* Pd2SeS3 (Pc), neutral Se vacancy, 24-atom cell, from the pure elements: HSE06 (remark: doubtful: it includes the strain energy of another functional's geometry) defect formation enthalpy ΔH_f 2.25 eV
* Pd2B (Pnnm), Li substituting for Pd, 1 in 16: HSE06 density of states within about 0.4 eV of the Fermi energy 0.205 states/eV per atom